Task: estimate the r²SCAN result for Co2Pt3Cu in P4/mmm.
Answer: density of states N(E) averaged over approximately E$_{F}$ ± 0.2 eV 0.695 states/eV per atom, spin polarization near E$_{F}$ -55.03 % and max. atomic spin moment m$_{s}$ 2.199 μ_B

Q: What does vdW-DF-cx give for a (0001)-oriented surface of rhombohedral intermetallic Rh$_{3}$In$_{4}$ in R$\bar{3}$m (21.7 Å film)?
A: The density of states N(E) averaged over approximately E$_{F}$ ± 0.2 eV is 0.495 states/eV per atom.

Q: What does HSE06 give for a (110)-oriented surface of tetragonal Ni$_{4}$Si (nickel silicide) in I4/m (15.3 Å film)?
A: The density of states N(E) averaged over approximately E$_{F}$ ± 0.2 eV is 0.486 states/eV per atom.

Task: estimate the GGA-PBEsol result for the (11-20) surface of TiMoC in R3m (9.1 Å film) (remark: doubtful: the cells may differ in a second way, such as a distortion that only some of them made, so their differences needn't come from the stated change).
Answer: density of states N(E) averaged over approximately E$_{F}$ ± 0.2 eV 0.812 states/eV per atom

Task: estimate the r²SCAN result for a (100)-oriented surface of monoclinic intermetallic Nb$_{3}$WMo$_{6}$ in P2$_{1}$/m (15.0 Å film).
Answer: density of states N(E) averaged over approximately E$_{F}$ ± 0.2 eV 0.657 states/eV per atom

Task: estimate the GGA-PBEsol result for CoAuIn3 in P3m1.
Answer: density of states N(E) averaged over approximately E$_{F}$ ± 0.2 eV 0.330 states/eV per atom, Hill-averaged shear modulus G$_{H}$ 41.84 GPa, E$_{Hill}$ 110.8 GPa, elastic stiffness coefficient c$_{11}$ 150.7 GPa, elastic stiffness coefficient c$_{12}$ 83.82 GPa and elastic stiffness coefficient c$_{13}$ 71.02 GPa

Q: What does vdW-DF3-opt2 give for tetragonal ScCoBN in P4/nmm?
A: The density of states N(E) averaged over approximately E$_{F}$ ± 0.2 eV is 0.300 states/eV per atom.

Task: estimate the GGA-PBEsol result for a (110)-oriented surface of tetragonal intermetallic YSc$_{4}$Pd$_{5}$ in P4/mmm (7.0 Å film).
Answer: density of states N(E) averaged over approximately E$_{F}$ ± 0.2 eV 0.655 states/eV per atom